First-principles data

Within DFT (r2SCAN), an O atom (bonded to 2 In and 1 Zn; 3.23 Å from the defect) at interstitial H (charge +1; as a hydroxyl; nearest metals Zn at 2.5 Å, In at 2.6 Å, In at 2.6 Å, In at 2.7 Å and In at 3.1 Å) in amorphous In-Zn-O with In:Zn = 1:1 (remark: such values missed their lab check; a learned potential made the glass; includes a lasting rearrangement of the glass) is found to have an electric quadrupole coupling constant C_Q of the O-17 nucleus of 5.13 MHz and an asymmetry η_Q of the quadrupole coupling tensor of 0.37.
Within DFT (r2SCAN), an O atom (bonded to 3 Ga; 2.38 Å from the defect) at an O vacancy with one H 2.1 Å away (charge -1; as H on metal; the missing O was bonded to 3 Ga; the metals nearest to the vacant site are Ga at 1.4 Å, Ga at 1.6 Å, Ga at 2.2 Å, Ga at 3.2 Å and Ga at 3.6 Å) in amorphous form of Ga2O3 (remark: such values missed their lab check; a learned potential made the glass; metals trap two of the electrons) is found to have an electric quadrupole coupling constant C_Q of the O-17 nucleus of 4.74 MHz and an asymmetry η_Q of the quadrupole coupling tensor of 0.80.
Within LAK on r2SCAN geometries, an O atom (bonded to 2 In and 2 Zn; 2.61 Å from the defect) at interstitial H (charge -1; as H on metal; nearest metals Zn at 1.6 Å, Zn at 1.8 Å, Ga at 2.5 Å, Zn at 3.1 Å and In at 3.2 Å) in amorphous indium gallium zinc oxide with an atomic ratio of In:Ga:Zn = 1:3:6 (remark: such values missed their lab check; a learned potential made the glass; usually not the lowest form at this charge; the sign means little, as η is near 1) is found to have an electric quadrupole coupling constant C_Q of the O-17 nucleus of -2.42 MHz.
Within DFT (r2SCAN), an O atom (bonded to 2 In and 1 Ga; 3.81 Å from the defect) at interstitial H (charge +1; as a hydroxyl; nearest metals Ga at 2.5 Å, In at 2.6 Å, Ga at 2.7 Å, Ga at 2.8 Å and In at 3.2 Å) in amorphous In-Ga oxide (In:Ga = 1:2) (remark: such values missed their lab check; a learned potential made the glass) is found to have an electric quadrupole coupling constant C_Q of the O-17 nucleus of -3.64 MHz and an asymmetry η_Q of the quadrupole coupling tensor of 0.80.
Within LAK on r2SCAN geometries, an O atom (bonded to 3 Ga and 1 Zn; 3.63 Å from the defect) at an O vacancy (charge +2; the missing O was bonded to 1 In and 3 Ga; nearest metals Ga at 2.1 Å, Ga at 2.2 Å, Ga at 2.3 Å, In at 2.5 Å and Ga at 3.1 Å) in amorphous indium gallium zinc oxide with an atomic ratio of In:Ga:Zn = 1:4:1 (remark: such values missed their lab check; a learned potential made the glass; includes a lasting rearrangement of the glass) is found to have an electric quadrupole coupling constant C_Q of the O-17 nucleus of 3.53 MHz.
Within DFT (r2SCAN), an O atom (bonded to 1 In and 3 Zn; 3.68 Å from the defect) at an O vacancy holding two H (charge 0; as two H on metals; the missing O was bonded to 1 In and 3 Zn; nearest metals Zn at 1.9 Å, Zn at 2.0 Å, In at 2.1 Å, Zn at 2.7 Å and Zn at 2.9 Å) in amorphous In-Zn-O with In:Zn = 1:2 (remark: such values missed their lab check; a learned potential made the glass; the sign means little, as η is near 1) is found to have an electric quadrupole coupling constant C_Q of the O-17 nucleus of 2.76 MHz and an asymmetry η_Q of the quadrupole coupling tensor of 0.97.
An O atom (bonded to 1 In, 1 Ga and 1 Zn; 2.66 Å from the defect) at interstitial H (charge -1; as H on metal; nearest metals Zn at 1.6 Å, Zn at 1.7 Å, Zn at 2.8 Å, Zn at 2.8 Å and Ga at 3.0 Å) in amorphous In-Ga-Zn oxide (In:Ga:Zn = 2:1:3) was studied in DFT (r2SCAN) (remark: such values missed their lab check; a learned potential made the glass; usually not the lowest form at this charge), where its electric quadrupole coupling constant C_Q of the O-17 nucleus equals 5.08 MHz and its asymmetry η_Q of the quadrupole coupling tensor equals 0.28.
Within DFT (r2SCAN), an O atom (bonded to 1 In and 2 Ga; 3.92 Å from the defect) (the lower in coupling of 2 such) at interstitial H (charge -1; as a hydroxyl; nearest metals Zn at 2.3 Å, Ga at 2.5 Å, In at 2.7 Å, In at 3.0 Å and Ga at 3.1 Å) in amorphous In-Ga-Zn oxide (In:Ga:Zn = 2:3:1) (remark: such values missed their lab check; a learned potential made the glass; it may ionize in a larger cell; metals trap two of the electrons, and in HSE06 such forms are almost never as stable as charge +1; includes a lasting rearrangement of the glass) is found to have an electric quadrupole coupling constant C_Q of the O-17 nucleus of 4.10 MHz and an asymmetry η_Q of the quadrupole coupling tensor of 0.77.
Within HSE06 on r2SCAN geometries, an O atom (bonded to 1 In, 2 Ga and 1 Zn; 3.49 Å from the defect) at interstitial H (charge -1; as H on metal; nearest metals Ga at 1.6 Å, Ga at 1.8 Å, Ga at 2.8 Å, In at 3.0 Å and Ga at 3.2 Å) in amorphous In-Ga-Zn oxide (In:Ga:Zn = 1:2:1) (remark: such values missed their lab check; a learned potential made the glass; usually not the lowest form at this charge) is found to have an electric quadrupole coupling constant C_Q of the O-17 nucleus of -2.35 MHz.
Within LAK on r2SCAN geometries, an O atom (bonded to 2 In and 1 Ga; 3.16 Å from the defect) at an O vacancy (charge +2; the missing O was bonded to 1 In, 1 Ga and 1 Zn; nearest metals Ga at 1.9 Å, Zn at 2.0 Å, In at 2.6 Å, Ga at 3.3 Å and Ga at 3.3 Å) in amorphous indium gallium zinc oxide with an atomic ratio of In:Ga:Zn = 2:1:2 (remark: such values missed their lab check; a learned potential made the glass; includes a lasting rearrangement of the glass) is found to have an electric quadrupole coupling constant C_Q of the O-17 nucleus of 4.71 MHz.
An O atom (bonded to 3 In and 1 Zn; 3.34 Å from the defect) at an O vacancy with one H 2.8 Å away (charge -1; as H on metal; the missing O was bonded to 3 In; the metals nearest to the vacant site are In at 1.4 Å, Zn at 2.0 Å, Zn at 2.4 Å, In at 2.5 Å and Zn at 3.2 Å) in amorphous In-Zn oxide (In:Zn = 2:1) was studied in DFT (r2SCAN) (remark: such values missed their lab check; a learned potential made the glass; the structure isn't a minimum in HSE06; it may ionize in a larger cell; metals trap two of the electrons, and in HSE06 such forms are almost never as stable as charge +1), where its electric quadrupole coupling constant C_Q of the O-17 nucleus equals 1.94 MHz and its asymmetry η_Q of the quadrupole coupling tensor equals 0.65.
Within LAK on r2SCAN geometries, an O atom (bonded to 3 Ga at 1.82 to 1.96 Å) in amorphous Ga-Zn-O with Ga:Zn = 2:1 (pristine structure from quench run 3) (remark: such values missed their lab check; a learned potential made the glass) is found to have an electric quadrupole coupling constant C_Q of the O-17 nucleus of 3.21 MHz.
An O atom (bonded to 1 In, 1 Ga and 1 Zn; 3.22 Å from the defect) at an O vacancy with one H 2.6 Å away (charge -1; as H on metal; the missing O was bonded to 2 In and 2 Zn; the metals nearest to the vacant site are In at 1.6 Å, In at 2.0 Å, Zn at 2.2 Å, Zn at 2.3 Å and Ga at 3.4 Å) in amorphous InGaZnO4 of low density (5.24 g/cm³) was studied in DFT (r2SCAN) (remark: such values missed their lab check; a learned potential made the glass; metals trap two of the electrons, and in HSE06 such forms are almost never as stable as charge +1), where its electric quadrupole coupling constant C_Q of the O-17 nucleus equals 4.93 MHz and its asymmetry η_Q of the quadrupole coupling tensor equals 0.60.
An O atom (bonded to 2 In and 1 Zn; to 3 In and 1 Zn without the defect; 3.90 Å from the defect) at an O vacancy holding one H (charge +1; as H on metal; the missing O was bonded to 3 In and 1 Zn; nearest metals In at 2.2 Å, In at 2.3 Å, Zn at 2.7 Å, In at 2.7 Å and Zn at 3.6 Å) in amorphous In-Ga-Zn oxide (In:Ga:Zn = 10:1:1) was studied in LAK on r2SCAN geometries (remark: such values missed their lab check; a learned potential made the glass), where its electric quadrupole coupling constant C_Q of the O-17 nucleus equals 3.53 MHz.
An O atom (bonded to 4 Zn; 3.75 Å from the defect) at interstitial H (charge -1; as a hydroxyl; nearest metals Ga at 2.4 Å, Zn at 2.4 Å, Zn at 2.8 Å, Zn at 3.0 Å and Zn at 3.1 Å) in amorphous Ga-Zn oxide (Ga:Zn = 1:5) was studied in LAK on r2SCAN geometries (remark: such values missed their lab check; a learned potential made the glass; metals trap two of the electrons, and in HSE06 such forms are almost never as stable as charge +1; includes a lasting rearrangement of the glass), where its electric quadrupole coupling constant C_Q of the O-17 nucleus equals 1.46 MHz.
Within DFT (r2SCAN), an O atom (bonded to 2 In and 2 Zn; 1.72 Å from the defect) at an O vacancy (charge +2; the missing O was bonded to 3 In and 1 Zn; nearest metals Zn at 1.3 Å, In at 2.3 Å, In at 2.4 Å, In at 2.9 Å and Zn at 3.2 Å) in amorphous In-Zn-O with In:Zn = 5:1 (remark: such values missed their lab check; a learned potential made the glass; includes a lasting rearrangement of the glass) is found to have an electric quadrupole coupling constant C_Q of the O-17 nucleus of 2.43 MHz and an asymmetry η_Q of the quadrupole coupling tensor of 0.89.
Within HSE06 on r2SCAN geometries, an O atom (bonded to 5 Zn; 3.63 Å from the defect) at interstitial H (charge +1; as a hydroxyl; nearest metals Zn at 2.3 Å, Zn at 2.4 Å, Zn at 2.6 Å, Zn at 2.7 Å and Zn at 2.8 Å) in amorphous In-Zn-O with In:Zn = 1:5 (remark: such values missed their lab check; a learned potential made the glass; includes a lasting rearrangement of the glass) is found to have an electric quadrupole coupling constant C_Q of the O-17 nucleus of 2.12 MHz.
An O atom (bonded to 1 In and 2 Ga; 2.62 Å from the defect) at an O vacancy (charge +2; the missing O was bonded to 1 In and 3 Ga; nearest metals Ga at 2.2 Å, Ga at 2.3 Å, Ga at 2.3 Å, In at 2.7 Å and Ga at 3.0 Å) in amorphous In-Ga oxide (In:Ga = 1:1) was studied in HSE06 on r2SCAN geometries (remark: such values missed their lab check; a learned potential made the glass), where its electric quadrupole coupling constant C_Q of the O-17 nucleus equals 4.28 MHz.
Within HSE06 on r2SCAN geometries, an O atom (bonded to 1 In, 1 Ga and 1 Zn; to 1 In, 1 Ga and 2 Zn without the defect; 2.91 Å from the defect) at an O vacancy holding two H (charge +2; as one H on metal and a hydroxyl; the missing O was bonded to 1 In and 2 Zn; nearest metals Zn at 1.9 Å, Zn at 2.0 Å, In at 2.1 Å, In at 3.3 Å and Ga at 3.4 Å) in amorphous indium gallium zinc oxide with an atomic ratio of In:Ga:Zn = 3:1:2 (remark: such values missed their lab check; a learned potential made the glass) is found to have an electric quadrupole coupling constant C_Q of the O-17 nucleus of 4.69 MHz.
An O atom (bonded to 4 Zn; 3.32 Å from the defect) at an O vacancy with one H 2.8 Å away (charge -1; as H on metal; the missing O was bonded to 3 Ga; the metals nearest to the vacant site are Ga at 1.5 Å, Ga at 1.6 Å, Ga at 2.5 Å, Zn at 3.3 Å and Zn at 3.7 Å) in amorphous Ga-Zn-O with Ga:Zn = 1:2 was studied in LAK on r2SCAN geometries (remark: such values missed their lab check; a learned potential made the glass; metals trap two of the electrons, and in HSE06 such forms are almost never as stable as charge +1), where its electric quadrupole coupling constant C_Q of the O-17 nucleus equals -1.47 MHz.
Within r2SCAN with semicore states, an O atom (bonded to 3 Ga at 1.81 to 2.00 Å) in amorphous Ga-Zn oxide (Ga:Zn = 5:1) (defect-free, quenched sample 6) (remark: such values missed their lab check; a learned potential made the glass) is found to have an electric quadrupole coupling constant C_Q of the O-17 nucleus of 5.06 MHz.
An O atom (bonded to 4 In at 2.13 to 2.35 Å) in amorphous In-Ga-Zn oxide (In:Ga:Zn = 3:2:1) (defect-free, quenched sample 4) was studied in LAK on r2SCAN geometries (remark: such values missed their lab check; a learned potential made the glass), where its electric quadrupole coupling constant C_Q of the O-17 nucleus equals -1.55 MHz.
An O atom (bonded to 2 In and 1 Zn; to 3 In and 1 Zn without the defect; 3.45 Å from the defect) at interstitial H (charge -1; as a hydroxyl; nearest metals In at 2.6 Å, Zn at 2.8 Å, In at 2.8 Å, In at 2.9 Å and In at 3.0 Å) in amorphous In-Ga-Zn oxide (In:Ga:Zn = 3:1:1) was studied in HSE06 on r2SCAN geometries (remark: such values missed their lab check; a learned potential made the glass; it may ionize in a larger cell; metals trap two of the electrons, and in HSE06 such forms are almost never as stable as charge +1; includes a lasting rearrangement of the glass), where its electric quadrupole coupling constant C_Q of the O-17 nucleus equals 2.17 MHz.
An O atom (bonded to 2 Ga and 1 Zn; 2.44 Å from the defect) at an O vacancy holding one H (charge -1; as H on metal; the missing O was bonded to 2 Ga and 1 Zn; nearest metals Ga at 1.2 Å, Ga at 1.8 Å, Zn at 2.1 Å, Ga at 3.4 Å and Ga at 3.7 Å) in amorphous Ga-Zn oxide (Ga:Zn = 1:1) was studied in DFT (r2SCAN) (remark: such values missed their lab check; a learned potential made the glass; metals trap two of the electrons; the sign means little, as η is near 1), where its electric quadrupole coupling constant C_Q of the O-17 nucleus equals 3.65 MHz and its asymmetry η_Q of the quadrupole coupling tensor equals 0.92.
Within r2SCAN with semicore states, an O atom (bonded to 4 In at 2.15 to 2.23 Å) in amorphous In-Ga-O with In:Ga = 3:1 (pristine structure from quench run 7) (remark: such values missed their lab check; a learned potential made the glass) is found to have an electric quadrupole coupling constant C_Q of the O-17 nucleus of -2.17 MHz.
An O atom (bonded to 1 In and 3 Zn; 3.79 Å from the defect) at two interstitial H from a split H2 (charge 0; as one H on metal and a hydroxyl; the metals nearest to either H are Zn at 1.6 Å, Zn at 2.3 Å, Zn at 2.4 Å, Zn at 2.4 Å and Zn at 2.6 Å) in amorphous In-Zn-O with In:Zn = 1:3 was studied in HSE06 on r2SCAN geometries (remark: such values missed their lab check; a learned potential made the glass), where its electric quadrupole coupling constant C_Q of the O-17 nucleus equals 0.85 MHz.
An O atom (neighbours Ga at 1.89 Å (which has 4 O), Zn at 1.92 Å (4 O), Zn at 2.04 Å (4 O); 3.27 Å from the defect) at interstitial H (charge -1; as H on metal; nearest metals In at 1.8 Å, In at 1.9 Å, Zn at 2.7 Å, Zn at 3.4 Å and In at 3.4 Å) in amorphous In-Ga-Zn oxide (In:Ga:Zn = 5:1:3) was studied in DFT (r2SCAN) (remark: such values missed their lab check; a learned potential made the glass; usually not the lowest form at this charge; includes a lasting rearrangement of the glass), where its electric quadrupole coupling constant C_Q of the O-17 nucleus equals 4.12 MHz and its asymmetry η_Q of the quadrupole coupling tensor equals 0.47.
Within r2SCAN with semicore states, an O atom (bonded to 1 In and 3 Ga at 1.89 to 2.21 Å) in amorphous In-Ga-Zn oxide (In:Ga:Zn = 1:3:2) (defect-free, quenched sample 6) (remark: such values missed their lab check; a learned potential made the glass; the sign means little, as η is near 1) is found to have an electric quadrupole coupling constant C_Q of the O-17 nucleus of 3.54 MHz.
Within HSE06 on r2SCAN geometries, an O atom (bonded to 1 In and 2 Ga; 2.86 Å from the defect) at an O vacancy with one H 2.8 Å away (charge -1; as H on metal; the missing O was bonded to 3 Ga; the metals nearest to the vacant site are Ga at 1.5 Å, Ga at 1.7 Å, Ga at 2.2 Å, Ga at 3.2 Å and Ga at 3.3 Å) in amorphous In-Ga-O with In:Ga = 1:5 (remark: such values missed their lab check; a learned potential made the glass; metals trap two of the electrons, and in HSE06 such forms are almost never as stable as charge +1) is found to have an electric quadrupole coupling constant C_Q of the O-17 nucleus of 5.51 MHz.
Within DFT (r2SCAN), an O atom (bonded to 3 In; 2.84 Å from the defect) at an O vacancy (charge 0; the missing O was bonded to 4 In; nearest metals In at 1.6 Å, In at 1.9 Å, In at 2.0 Å, In at 2.7 Å and In at 3.6 Å) in amorphous indium gallium zinc oxide with an atomic ratio of In:Ga:Zn = 4:1:1 (remark: such values missed their lab check; a learned potential made the glass) is found to have an electric quadrupole coupling constant C_Q of the O-17 nucleus of 4.27 MHz and an asymmetry η_Q of the quadrupole coupling tensor of 0.22.
An O atom (bonded to 1 In and 2 Ga; 3.67 Å from the defect) at interstitial H (charge -1; as H on metal; nearest metals In at 1.9 Å, In at 2.3 Å, Ga at 3.0 Å, Ga at 3.1 Å and In at 3.2 Å) in amorphous In-Ga oxide (In:Ga = 2:1) was studied in HSE06 on r2SCAN geometries (remark: such values missed their lab check; a learned potential made the glass; usually not the lowest form at this charge), where its electric quadrupole coupling constant C_Q of the O-17 nucleus equals 5.39 MHz.